RPBE//r2SCAN+rVV10 predicts that the reaction WF6 → WF5* + F* (dissociative adsorption) on monolayer MoS2, with one top S in 16 missing (1.40 nm² supercell) (remark: r2SCAN+rVV10 missed its lab check on barriers; the saddle covers only part of the step) has an E_a (relative to the adsorbed state) of 1.89 eV, a transition state energy with respect to the isolated reactants of 2.09 eV, a reverse activation energy of 0.41 eV and an E_a,overall (largest energy increase from any state to a later one) of 2.09 eV. optB88-vdW//rev-vdW-DF2 predicts that SiF4 adsorbed on Si-terminated IrSi(011) (b < a < c) precovered with 15.3 Si nm⁻² (supercell area of 1.57 nm²) (remark: the same calculation in rev-vdW-DF2 missed its lab check on clean surfaces; the layer is metastable) has an energy of adsorption (negative = exothermic) of -0.34 eV and a ΔΔE_ads vs. clean surface (positive = weaker binding) of -0.02 eV. HSE06 on r2SCAN geometries predicts that an H on metal at an O vacancy holding two H (charge 0) in amorphous In-Ga-Zn-O (In:Ga:Zn = 2:1:3) (remark: such values missed their lab check, which had only other elements; a learned potential made the glass) has a mean ²H abs(C_Q), 4 sites bonded to 2 Zn of 0.067 MHz. HSE06 on r2SCAN geometries gives a Zn atom (bonded to 4 O; 3.54 Å from the defect) at interstitial H (charge -1; as H on metal; nearest metals Zn at 1.7 Å, Zn at 1.7 Å, Zn at 2.2 Å, Zn at 2.8 Å and Zn at 3.4 Å) in non-crystalline Ga-Zn oxide of metal composition Ga:Zn = 1:5 (remark: such values missed their lab check; a learned potential made the glass; usually not the lowest form at this charge) a zinc-67 quadrupolar coupling C_Q of 16.5 MHz. r²SCAN predicts that an O atom (bonded to 1 In, 1 Ga and 2 Zn; 3.67 Å from the defect) at interstitial H (charge -1; as a hydroxyl; nearest metals Zn at 2.4 Å, Zn at 2.5 Å, Ga at 2.9 Å, Ga at 3.2 Å and In at 3.3 Å) in amorphous In-Ga-Zn-O (In:Ga:Zn = 3:1:2) (remark: such values missed their lab check; a learned potential made the glass; it may ionize in a larger cell; metals trap two of the electrons, and in HSE06 such forms are almost never as stable as charge +1; includes a lasting rearrangement of the glass; the sign means little, as η is near 1) has a ¹⁷O C_Q of 3.21 MHz and a quadrupolar asymmetry of 0.93. HSE06-D3(BJ)//r2SCAN+rVV10 gives the etch step (*Ge)GeH2Cl + HF(g) → *GeH + GeH2ClF(g) (HF breaking the last Ge-Ge back bond) on Ge(111), with one H on each top Ge atom (1.25 nm² cell) (remark: its k-points omit Γ, so the gap may be too wide) a bottom of the slab's unoccupied states relative to vacuum at the end of the step, with any evolved gas removed of -3.04 eV. HSE gives a near-interface carbon interstitial in SiO2/4H-SiC(1-100) (0.9 Å into the 4H-SiC from interface 1, bonded to 3 C at charge +2, bonded to 3 C + 1 Si at charge -2) (remark: one site in one model; one charge is only metastable; includes a wider rearrangement of the stack; the defect moves or rebonds away from this site; this method missed its lab check) a defect level (-1/-2) above E_V of 4H-SiC of 3.43 eV, an E_C − E(-1/-2) for 4H-SiC of -0.29 eV, a (-1/-2) charge transition level above the VBM of amorphous SiO2 of 5.57 eV and an energy from the -1/-2 transition level up to the amorphous SiO2 CBM of 1.90 eV. r2SCAN + T-matrix gives Rh on Si's site in diamond cubic Si (space group Fd-3m) (neutral, 1 unpaired electron) (remark: not checked against measurements; leaves out scattering by the defect's spin or reorientation; rough, as its electronic state depends on the k-points) a lowest resonance frequency of phonon scattering from scattering phase shifts, sharp and broad resonances alike of 1.9 THz. r²SCAN gives the 180° domain wall on (21-30) in wurtzite AgI (an IDB* with a kink every 2½ cells, whose step moves those kinks, at +3% biaxial strain across the polar axis) (remark: not checked against measurements; the functionals may have ended in unlike forms of the wall) a domain-wall energy of 29.1 mJ/m². BEEF-vdW on rev-vdW-DF2 geometries predicts that an ordered monolayer of the amine C4H11N (R-NH2 → RNH2*, R = butyl) on clean Ti(0001) (5.39 molecules per square nanometre, with 2 in the computational cell) (remark: not checked against measurements; r2SCAN+rVV10's magnetism here may be an artefact; without spin, though the layer may be magnetic) has an energy of reaction per attached molecule starting from the unfunctionalised substrate and the gas (negative if downhill) of -0.97 eV. HSE gives near-interface Zn_Hf in an a-HfO2/a-InGaZn4O7 stack (a-HfO2 side, 2.5 Å from interface 1, site with 7 O nearest neighbors) (remark: one site in one model; a metastable level; this method missed its lab check; includes rebonding) a vertical transition level relative to the a-InGaZn4O7 valence band maximum, q = +1 → 0 of 2.88 eV, an E_relax after vertical transition (+1 → 0) of 1.64 eV and a 1D configuration coordinate offset ΔQ, charge states +1/0 of 9.7 amu^½ Å. PBEsol with a finer k-mesh on r2SCAN+rVV10 geometries predicts that a shorted capacitor of tetragonal (P4mm) PbZr0.5Ti0.5O3 (001) between LaO-ended LaNiO3(001) electrodes (17 cation planes thick, ending in (Zr,Ti)O2, ordered alloy, cubic perovskite LaNiO3 strained to fit the film, abrupt single-domain model) (remark: the same calculation in HSE06 missed its lab check; the electrode is strained by up to 5.1%; sensitive to spin; carriers spilled into the film in r2SCAN+rVV10, so barriers and fields reflect a pinned band edge, not the interface) has an electron barrier height for polarization directed away from the interface of 1.57 eV, an electron Schottky barrier height with polarization pointing toward the interface of -0.07 eV, a p-type SBH (polarization away from the interface) of 0.85 eV and a hole barrier height for polarization directed toward the interface of 2.50 eV. harmonic transition-state theory on RPBE//rev-vdW-DF2 predicts that the reaction Rh(acac)(cod)* → Rh(acac)* + cod* on Rh(111) precovered with 5.7 CO per nm² (1.57 nm² cell, acac: acetylacetonate, cod: 1,5-cyclooctadiene) (remark: only an estimate, as no saddle converged; may be too fast, as any rise to the separated fragments isn't counted; the reactant is unbound in this method, so this means little) has a log10(k_f/s⁻¹) at 200 °C of -13.3, a log10(k_f/s⁻¹) at 300 °C of -8.4 and a log10(k_f/s⁻¹) at 400 °C of -5.0. HSE gives N on O's site next to N on O's site in monoclinic HfO2 (space group P21/c) (on the O site with 3 Hf neighbours at a mean 2.08 Å and the O site with 3 Hf neighbours at a mean 2.08 Å, net spin 1 μB at charge +3 and 2 μB at charge +2, in a metastable form at charge +2) (remark: it has rearranged away from the named sites; such energies were too low in their lab check) a vertical emission energy for radiative electron capture at charge state +3 of 1.96 eV and a Franck-Condon photoionization energy for electron release from charge +2 of 4.87 eV. PBEsol ΔSCF on HSE06 geometries predicts that an O atom (bonded to 2 Si at 1.63 Å with an angle of 135°; 4.0 Å from the defect's centre; 4.5 Å into the amorphous SiO2 from the other interface) at interstitial H (charge +1; 6.7 Å into the amorphous SiO2 from the interface) in a stack of monoclinic HfO2(001) on amorphous SiO2 (remark: atoms' shifts narrowly missed their lab check; one small model of the interface) has a ΔE_B(O 1s) relative to the same atom in the defect-free system of 0.75 eV, an initial-state term of ΔE_B(O 1s) relative to the same atom in the defect-free model of 0.73 eV and an O 1s chemical shift due to final-state effects, relative to the same atom in the defect-free system of 0.02 eV. r²SCAN predicts that CoSi2 (space group Fm-3m) (fluorite structure, (110)[001] shear, other stress components relaxed) (remark: not checked against measurements; the structure may change to another form before the highest stress; in r2SCAN an instability sets in before the peak) has an engineering shear strain γ at the ideal shear strength of 35 %. DD-RSH-CAM gives ruthenium at the aluminum position (Ru_Al) in GaAlSb2 (space group P-4m2) (ordered phase of the alloy) an emission linewidth at 300 K for hole capture by the -1 charge state of 0.21 eV. HSE06-D3(BJ)//r2SCAN+rVV10 predicts that the reaction O-H* + In(NMe2)3 → O-In(NMe2)2* + HNMe2 (first ligand exchange) on α-cristobalite SiO2(101) with 4.9 single silanols per nm² (1.63 nm² cell) (remark: not checked against measurements) has an overall reaction energy at the most favourable site found (isolated reactants → isolated products) of -2.01 eV. GGA-PBEsol predicts that the band of the bend of SiH bonded to two Ge and Si (2 modes per cell) at the reacting site after the step AsH3(g) → AsH2* + H* (at the two atoms of one dimer (bare Si and bare Si)) on 2×1 reconstruction of clean Si0.25Ge0.75(001) (2.5 nm² surface cell) (remark: the product may have lower forms) has an intensity-weighted mean harmonic frequency of 578 cm^-1. binary-encounter-Bethe (BEB) theory on G0W0 levels//ωB97X-D3(BJ) predicts that gaseous Mg(EtCp) (name: (ethylcyclopentadienyl)magnesium) (remark: not checked against measurements) has a total electron-impact ionization cross section at 8 eV of 0.422 Å², a total electron-impact ionization cross section at 10 eV of 1.71 Å², a total electron-impact ionization cross section at 12 eV of 3.01 Å², a total electron-impact ionization cross section at 15 eV of 5.59 Å², a total electron-impact ionization cross section at 20 eV of 10.2 Å² and a total electron-impact ionization cross section at 30 eV of 16.4 Å². HISS predicts that scandium at the lanthanum position (Sc_La) in hexagonal La2O3 (space group P-3m1) (total magnetic moment 1 μB for q = +1 and 0 μB for q = 0) (remark: the host itself traps this carrier about as well; this method missed its lab check) has a trap level E_t − E_v (+1/0) of 1.12 eV and a donor ionization energy (+1/0) of 4.78 eV. r2SCAN+rVV10 on rev-vdW-DF2 geometries gives an ordered monolayer of the carboxylic acid C12H24O3 (R-COOH → RCOO* + H*, R = 11-hydroxyundecyl, H* on a surface anion) on clean rutile SnO2(110) (remark: this kind of calculation missed its lab check; sensitive to the slab's thickness; at one density or more, not every molecule is bonded to the surface; at one density or more, protons moved, so the layer isn't quite the equation's product) a grafting density giving the lowest per-molecule energy (of 2.33, 3.11 and 4.66) of 2.33 molecules/nm². r²SCAN gives zirconium at the magnesium position (Zr_Mg) in rock-salt MgO (total magnetic moment 0 μB for q = +2 and 1 μB for q = +1) (remark: this method missed its lab check) a trap level E_t − E_v (+2/+1) of 4.17 eV and a trap depth E_c − E_t (+2/+1) of 1.52 eV. r2SCAN on HSE06 geometries predicts that a complex of the zirconium vacancy and tungsten at the hafnium position (V_Zr–W_Hf) in HfZrO4 (space group Pc) (polar orthorhombic phase, Hf and Zr in alternate (001) planes, charge -3, spin 1/2, about C1 symmetry, nucleus: Zr with 7 O at 2.04 to 2.25 Å, 3.47 Å from the atom with the most spin) (remark: hardly checked against measurements for such a metal; the isotropic part is numerically unsure by about 3 MHz; the isotropic part lacks core polarization; in a test radical the isotropic part was over 25% off the all-electron value) has a ⁹¹Zr Fermi contact term A_iso of -12.4 MHz. B2GP-PLYP-D3(BJ)//ωB97X-D3(BJ) predicts that gaseous Co(CO)(NO)(NCMe) (name: (acetonitrile)(carbonyl)(nitrosyl)cobalt) (remark: not checked against measurements; the double hybrid and the other functionals disagree; the ion may have a lower form) has an adiabatic electron affinity (rearranged anion) of 0.02 eV. ωB97M-V//r2SCAN+rVV10 gives the reaction In(OiPr)2* + F* → In vacancy + InF(OiPr)2(g) at a top In atom (originally bonded to 6 F) on InF3(01-12) facet (1.17 nm² supercell) (remark: not checked against measurements; a state may be metastable) an E_des of the etch product of 5.27 eV. r²SCAN gives an In atom (neighbours O at 2.13, 2.15, 2.15, 2.19 and 2.21 Å; nearest metal In at 3.29 Å; 5.07 Å from the defect) at an O vacancy holding one H (charge 0; as H on metal; the missing O was bonded to 1 In, 1 Ga and 1 Zn; nearest metals Ga at 2.0 Å, In at 2.1 Å, Zn at 2.5 Å, Zn at 3.3 Å and Zn at 3.7 Å) in amorphous In-Ga-Zn-O (In:Ga:Zn = 5:1:6) (remark: a learned potential made the glass; it may ionize in a larger cell; this form is never the stable one in HSE06) a l = 0 component of the spin population in the atom's PAW augmentation sphere of 0.002 electrons, a p-electron spin moment of the atom within its PAW sphere of 0.001 electrons and a d-orbital spin population in the atom's PAW sphere of 0.000 electrons. GGA-PBEsol predicts that randomly distributed Al vacancies in Ni5Al3 (space group Cmmm) (starting from ferromagnetic order, with defects on 17% of aluminum positions, or 6.2 out of 100 sites in the crystal) has a DOS at E_F of 0.39 states/(eV atom). transition-state theory on r2SCAN+rVV10 gives one Cl2 molecule in amorphous GeS2 (at one cell's bottleneck, centred 2.29 Å from the nearest atom of the undisturbed glass, closest contact Cl to S 2.82 Å) (remark: not checked against measurements; a learned potential made the glass; for the intact gas, which may also react with the glass; uncertain by an order of magnitude or more; a real film may be far more permeable) a log10 of that cell's dilute-gas permeability in mol/(m s Pa) at 200 °C of -27.1 and a log10 of that cell's dilute-gas permeability in mol/(m s Pa) at 400 °C of -23.7. r²SCAN predicts that Cd on Zr's site in monoclinic ZrO2 (space group P21/c) (net spin 1 μB at charge +1 and 0 μB at charge 0) (remark: the same atoms are lower as another defect; such values missed their lab check) has a ħΩ (charge +1, +1/0 configuration coordinate) of 30 meV, a Franck–Condon energy E_FC in final charge state 0, from the ground-state geometry of initial charge state +1 of 0.99 eV, a dimensionless Huang–Rhys coupling constant S for the defect relaxing in charge state 0 from its charge +1 geometry of 22, a ħΩ (charge 0, +1/0 configuration coordinate) of 38 meV and an emission linewidth at 0 K for electron capture by the +1 charge state of 0.56 eV. r²SCAN predicts that an O atom (bonded to 2 In, 1 Ga and 1 Zn; to 1 In, 1 Ga and 1 Zn without the defect; 3.53 Å from the defect) at an O vacancy with one H 2.5 Å away (charge -1; as H on metal; the missing O was bonded to 1 In and 2 Zn; the metals nearest to the vacant site are Zn at 1.2 Å, In at 1.9 Å, Zn at 2.8 Å, Ga at 3.1 Å and Ga at 3.4 Å) in underdense amorphous InGaZnO4 of density 5.24 g/cm³ (remark: not checked against measurements; a learned potential made the glass; metals trap two of the electrons, and in HSE06 such forms are almost never as stable as charge +1; without the cell's charged background, about 0.2 eV higher per unit of positive charge; with the core hole its sign may differ) has a ΔE_B(O 1s, initial state) with respect to the pristine-film O average of 0.13 eV and a change in the atom's initial-state O 1s binding energy on introducing the defect of 0.26 eV. PBEsol on r2SCAN+rVV10 geometries gives an orthorhombic (Pca2_1) Hf0.5Zr0.5O2(111) ferroelectric capacitor with Ru(0001) electrodes at zero bias (6 cation planes thick, ordered alloy, hcp Ru strained to fit the film, abrupt single-domain model, polarization counted from cubic fluorite, with Mo in place of all the outermost cations and 1 O added for each outermost cation at its top interface, polarized away from the top interface) (remark: the same calculation in HSE06 missed its lab check) an electron barrier height for polarization directed away from the interface of 2.17 eV, an electron Schottky barrier height with polarization pointing toward the interface of 1.82 eV, a p-type SBH (polarization away from the interface) of 1.86 eV and a hole barrier height for polarization directed toward the interface of 2.21 eV.